DFT results

4-atom Ru cluster on TiN(111), with a full layer of O in the places of the next N, and H on one O in three, without surface reaction by r2SCAN+rVV10 (remark: this method missed its lab check; rests on an intact structure that is metastable against reacting with the surface; the flat form may be barely stable, or a saddle; its magnetic state differs between methods; an idealized termination) => energy of the heaped or upright form less the flat-lying form -1.50 eV
clean Mo(110) surface, reaction SiH3(NiPr2) → SiH2(NiPr2)* + H* (SiH3(NiPr2) = (diisopropylamino)silane) at a full inhibitor layer of aniline (bound by aniline → C6H6N* + ½ H2; 2.6 per nm²), at a gas pressure of 10 Pa, in a 1.54 nm² simulation cell by transition-state theory on r2SCAN+rVV10 (remark: not checked against measurements; a product has no bond to the surface, and might desorb; other bonds change too; with estimated vibrations) => log10(k_−1/s⁻¹) for the reverse step at 250 °C -6.9
gaseous PtBr2, name: platinum dibromide by B2GP-PLYP-D3(BJ)//ωB97X-D3(BJ) (remark: the singlet is spin-contaminated, so the true gap is probably about twice this) => S–T gap E_singlet − E_triplet (without ZPVE) 0.24 eV
the reaction SiCl2* → SiCl* + Cl* on Si-terminated CoSi2(111) by harmonic transition-state theory on r2SCAN+rVV10//rev-vdW-DF2 (remark: the same calculation in rev-vdW-DF2 missed its lab check on barriers) => log10(k_f/s⁻¹) at 200 °C 4.4, log10(k_f/s⁻¹) at 300 °C 5.9, log10(k_f/s⁻¹) at 400 °C 6.9, lg(k_rev/s⁻¹) at 300 °C, site-normalised, unit coverages 4.2, log10 of the reactive sticking coefficient at 300 °C 0.0
(110)-oriented silicon in which every top surface atom carries one H atom, etch step (*Si)(*SiH)2SiH + H2O(g) → (*Si)(*SiH)SiH(OH) + *SiH2 (H2O breaking the Si-Si chain bond), 1.25 nm² supercell by r2SCAN+rVV10 (remark: this method missed its lab check on barriers) => activation barrier relative to the adsorbed reactants 1.83 eV, TS energy relative to isolated reactants 1.68 eV, backward activation energy E_a,b 1.47 eV, overall energy barrier (largest rise from any state to a later one) 1.83 eV
gas-phase ligand exchange Rh(hfac)(CO)2 + AlH3 → RhH(CO)2 + AlH2(hfac), hfac: hexafluoroacetylacetonate by PW6B95-D3(BJ)//ωB97X-D3(BJ) (remark: not checked against measurements) => enthalpy change at 298 K from the separated reactants to the singlet activated complex of step 2 of 2 -125.5 kJ/mol
sublimation Cu3(C5H4F3N2)3(s) → Cu3(C5H4F3N2)3(g) (C5H4F3N2 has SMILES Cc1cc(C(F)(F)F)n[n-]1), molecular crystal, space group Cc, 2 formula units per primitive cell by rev-vdW-DF2 (remark: this method missed its lab check on differences between like compounds; this functional's sublimation energies depend on the pseudopotentials) => ΔE_sub (static, no vibrations) 172.2 kJ/mol, sublimation enthalpy at 298 K from the static energy with a −2RT correction 167.2 kJ/mol, crystal dissociation energy into unrelaxed monomers 179.3 kJ/mol, conformational energy change from the in-crystal to the relaxed gas-phase geometry -7.1 kJ/mol
gaseous MoBr4 by PW6B95-D3(BJ)//ωB97X-D3(BJ) (remark: the singlet is spin-contaminated, so the true gap may be twice this) => singlet–triplet gap (E_S − E_T) 31.6 kJ/mol
Ir(111), with a quarter layer of O in fcc hollows (2×2), N atom (bonded to 2 H, and to 2 Ir of the surface) of intact adsorbed NH2, coverage 0.98 per nm² by r2SCAN on r2SCAN+rVV10 geometries => net Bader charge of the nitrogen atom in the ground state -1.08 e, QTAIM charge of N in the presence of the core hole, including the hole's charge -1.17 e, adsorbate's uptake of Bader electrons in response to core ionisation (overstates the charge transfer) 0.69
amorphous InGaZnO4, O atom (bonded to 2 In and 1 Ga; 3.58 Å from the defect) at an O vacancy (charge +2; the missing O was bonded to 2 In and 1 Zn; nearest metals In at 1.9 Å, In at 2.3 Å, Zn at 2.4 Å, Ga at 3.4 Å and Ga at 3.5 Å) by HSE06 on r2SCAN geometries (remark: such values missed their lab check; a learned potential made the glass; includes a lasting rearrangement of the glass) => C_Q (e²qQ/h) of ¹⁷O 5.44 MHz
CO* on Al/Co-terminated CoAl(110) by r2SCAN+rVV10//rev-vdW-DF2 (remark: the same calculation in rev-vdW-DF2 missed its lab check on binding energies; the slab's lower magnetic state isn't used) => harmonic ΔG_ads at 200 °C, 10 Pa -1.36 eV, harmonic ΔG_ads at 300 °C, 10 Pa -1.13 eV, harmonic ΔG_ads at 400 °C, 10 Pa -0.90 eV
the gas-phase dissociation GeCl3(NMe2) → GeCl2(NMe2) + Cl by ωB97M-V//ωB97X-D3(BJ) (remark: not checked against measurements) => bond strength (BDE, 0 K) 3.78 eV
slab of GaN(0001) passivated with NH2 on ¾ of its uppermost Ga atoms and NH3 on the remaining ¼, etch step *Ga + *NH2 + HF(g) → *Ga-F + NH3(g) (HF turning NH2 into NH3), surface unit cell of 1.05 nm² by r2SCAN+rVV10 (remark: not checked against measurements; a barrierless path may exist; a higher saddle may lie on the way; the polar slab has an unscreened field; the saddle covers only a later part of the step; the saddle covers only part of the step) => reverse activation barrier relative to the adsorbed products 0.37 eV
gaseous TeOF4, name: tetrafluorooxotellurium by B2GP-PLYP-D3(BJ)//ωB97X-D3(BJ) => adiabatic electron affinity 3.75 eV
wz-GaN with a cation-site Y concentration of 8.33%, (0001) film, biaxial strain ε = +1%, one quasi-random cation arrangement in a Ga44Y4N48 cell by r2SCAN+rVV10 (remark: not checked against measurements) => k_t² 4.7 %
interstitial H in a stack of monoclinic HfO2(010) between TiN(001) electrodes, 10.4 Å from the electrode's outer plane at interface 2, in the monoclinic HfO2, 9.4×10¹³ per cm² by LAK (remark: one site in one model; only one void was searched; not checked against measurements) => formation energy with E_F at the electrode Fermi level, relative to H2 molecules 0.90 eV
silicon-doped tetragonal-phase HfO2 (P42/nmc), doping level 9.38% of cation sites, stress-free, Hf29Si3O64 SQS supercell, one configuration by r2SCAN+rVV10 (remark: this method missed its lab check; the tetragonal cell is distorted, and is tetragonal only on average) => direction-averaged clamped-strain static permittivity 30.7, lowest eigenvalue of the clamped static dielectric tensor 17.7, intermediate principal static dielectric constant at constant strain 34.0, largest principal low-frequency dielectric constant, clamped (fixed strain) 40.3
monoclinic hafnium dioxide in P21/c, P_O defect, O sublattice position coordinated by 3 Hf atoms, mean separation 2.08 Å, total spin magnetization 1 μB (charge state +6), 0 μB (charge state +5), metastable state of the +5 defect by DFT-HSE06 (remark: it has rearranged away from the named sites; one charge is never the lowest (negative U); an unsure charge correction) => mass-weighted atomic displacement between the relaxed +6 and +5 charge states 6.19 amu^½ Å, maximum displacement of any atom between the q = +6 and q = +5 geometries 0.65 Å
amorphous indium gallium zinc oxide with an atomic ratio of In:Ga:Zn = 2:1:3, O atom (bonded to 2 In and 1 Ga; 2.68 Å from the defect) at interstitial H (charge -1; as a hydroxyl; nearest metals Zn at 2.4 Å, Zn at 2.6 Å, In at 2.7 Å, In at 2.7 Å and Zn at 2.8 Å) by DFT-r2SCAN (remark: such values missed their lab check; a learned potential made the glass; it may ionize in a larger cell; metals trap two of the electrons, and in HSE06 such forms are almost never as stable as charge +1; includes a lasting rearrangement of the glass) => C_Q (e²qQ/h) of ¹⁷O 4.50 MHz, EFG asymmetry parameter η 0.87
dissociative electron capture by GeH yielding Ge⁻ + H in the gas phase by r2SCAN-D4//ωB97X-D3(BJ) (remark: not checked against measurements) => thermodynamic threshold energy at 0 K 1.37 eV
zinc-blende SiC (3C, F-43m) with 3.7% As substitution on the C sublattice (1.8×10²¹ dopants/cm³), periodic charge-neutral doping, pristine r2SCAN lattice constants, SOC not included by DFT-r2SCAN (remark: the same calculation in HSE06 missed its lab check) => rigid-band conductivity effective mass of the pure host at the same free-electron density 0.381 m_e, unscreened ħω_p (undoped host, rigid bands, same electron concentration) 2.55 eV
clean Cu(111) surface, C atom (bonded to 3 H, and to 3 Cu of the surface) of intact adsorbed CH3, θ = 1.14 nm⁻² by r2SCAN on r2SCAN+rVV10 geometries => net Bader charge of the carbon atom in the ground state -0.39 e, QTAIM charge of C in the presence of the core hole, including the hole's charge -1.20 e, adsorbate's uptake of Bader electrons in response to core ionisation (overstates the charge transfer) 0.60
rutile-structured TiO2 with Ti-site Hf substitution (1 in 8 f.u.), (001) film biaxially strained by 0%, C2/m structure, indexed on the parent rutile cell with a ≤ b, single domain, clamped at constant strain, 0 K by r2SCAN+rVV10 with PBEsol's Born charges and ε∞ (remark: this method missed its lab check; undoped rutile TiO2 comes out much too soft) => smallest principal static dielectric constant ε_s,min 157, second-largest eigenvalue of the total (electronic + ionic) dielectric tensor 181, static dielectric constant ε_s (largest principal component) 260
hydroxylated monoclinic ZrO2(001), with 7.5 bridging OH per nm², reaction O-H* + ZrCp(NMe2)3 → O-Zr(C5H5)(NMe2)2* + HNMe2 (first ligand exchange), 1.07 nm² cell by transition-state theory on ωB97M-V//r2SCAN+rVV10 (remark: r2SCAN+rVV10 missed its lab check on barriers) => log10 k_ads→TS (k in s⁻¹) at 100 °C 11.0, log10 k_ads→TS (k in s⁻¹) at 200 °C 11.4, log10 k_ads→TS (k in s⁻¹) at 300 °C 11.6, log10 k_ads→TS (k in s⁻¹) at 400 °C 11.8
gaseous AsF2Cl, name: chlorodifluoroarsine by CCSD(T)//ωB97X-D3(BJ) (remark: not checked against measurements) => AIE 11.43 eV, adiabatic electron affinity 1.15 eV, vertical detachment energy (VDE) of the anion 3.49 eV
B at the (11-22)[1-100] symmetric tilt grain boundary in hcp Ru, interstitial, 4.23 solute atoms per nm² by PBEsol + Landauer transport (remark: the same calculation in r2SCAN missed its lab check on pure metals' clean boundaries; may not be converged) => increase in resistance-area product over the clean boundary 0.012 fΩ m², ASR (area-specific resistance) 0.406 fΩ m², average reflection probability R 40.4 %, area-normalized Landauer conductance 0.9955 ×10¹⁵ S/m²
gas-phase reaction Zn(acac)2(NH3) → Zn(acac)2 + NH3, acac: acetylacetonato by a collision-limit estimate on ωB97M(2)//PBE0-D3(BJ) (remark: not checked against measurements) => upper bound on log10(k∞/s⁻¹) at 200 °C 12.2, upper bound on log10(k∞/s⁻¹) at 300 °C 12.9
Ni2Si (dinickel silicide) in Pnma, P_Ni defect, Ni (4c), 1NN: Si, 2.32 Å by r2SCAN + defect scattering theory (remark: not checked against measurements) => Δρ_0,avg/c in the dilute limit 28.2 μΩ cm per at.%, residual resistivity increase per at.% of defects along [100], dilute limit 27.9 μΩ cm per at.%, residual resistivity increase per at.% of defects along [010], dilute limit 23.8 μΩ cm per at.%, specific residual resistivity along the c axis (dilute limit) 33.0 μΩ cm per at.%
Σ77 (645)[11-2] symmetric tilt grain boundary in CsCl-type RuAl by DFT-r2SCAN => nearest-neighbor Al-Al distance (shortest) 2.49 Å, shortest Al–Ru interatomic distance 2.33 Å, nearest-neighbor Ru-Ru distance (shortest) 2.30 Å
shorted ferroelectric capacitor of (001)-oriented ZrO2 (space group Pca2_1) with LaO-terminated LaNiO3(001) electrodes, 8 cation planes thick, cubic perovskite LaNiO3 strained to fit the film, abrupt single-domain model, polarization counted from cubic fluorite, planes counted from the interface that the polarization points away from by r2SCAN+rVV10 (remark: not checked against measurements; the electrode is strained by up to 5.7%; an electrode reconstructed) => mean net Bader charge on the cations of cation layer 1 2.64 e, mean net Bader charge on the cations of cation layer 2 2.68 e, mean net Bader charge on the cations of cation layer 3 2.68 e, mean net Bader charge on the cations of cation layer 4 2.68 e, mean net Bader charge on the cations of cation layer 5 2.68 e, mean net Bader charge on the cations of cation layer 6 2.68 e
A-lanthanum(III) oxide, Sb_La defect, -2 charge state, on the oxygen site with 4 lanthanum neighbors between 2.37 and 2.45 Å by DFT-r2SCAN => O Bader charge (one atom, 0.9 Å from the defect center) -1.36 e, O Bader charge (one atom, 2.6 Å from the defect center) -1.37 e, La Bader charge (one atom, 2.6 Å from the defect center) 2.03 e, La Bader charge (one atom, 2.9 Å from the defect center) 2.07 e, La Bader charge (one atom, 3.0 Å from the defect center) 2.08 e, O Bader charge (one atom, 3.2 Å from the defect center) -1.40 e
gaseous trimethoxy(propyl)silane (Si(nPr)(OMe)3), C atom (bonded to 3 H and O; one of 3 alike), molecule in vacuo by r2SCAN ΔSCF on r2SCAN+rVV10 geometries => binding energy E_b of the carbon 1s level with respect to the vacuum level on a scale anchored to one measured peak 292.11 eV, ΔBE(C 1s) vs. gas-phase CH4 (reference C bonded to 4 H) 1.27 eV, initial-state component of the C 1s binding energy shift with respect to C coordinated by 4 H atoms in gaseous CH4 1.72 eV, final-state contribution to the C 1s core-level shift relative to C bonded to 4 H in gas-phase CH4 -0.45 eV